crystal	space group	method	calculated electronic band gap [eV]	experiment
Cu2CoO4	No. 227	r2SCAN	0.00	-
Tl2MnF6	No. 225	r2SCAN+U	2.84	-
AlTaO4	No. 14	HSE06	4.01	-
TlAgHgSe3	No. 8	HSE06	0.00	-
CsPdF3	No. 194	PBE	1.28	-
ScTi4Si3	Cmcm	PBE	0.00	-
LiBe(SO4)F	No. 5	HSE06	8.58	-
Ta2NiCSe	No. 166	r2SCAN+rVV10	0.00	-
Mg2P2O7·2H2O	No. 5	HSE06	7.50	-
BeAlF5	No. 82	an optimally tuned hybrid	14.70	-
CsAlF4	No. 15	r2SCAN	7.50	-
BeAl2SeS3	No. 31	r2SCANh	3.41	-
NiInSn2	No. 129	r2SCAN	0.00	-
double perovskite K2LiInF6	-	DD-r2SCANH with spin-orbit coupling	11.52	-
SrY2Se4	No. 12	HSEsol	2.47	-
PbBi2Te4	No. 160	r2SCAN+rVV10	0.16	PbBi2Te4 (phase not stated): band gap 0.2 eV (approximate)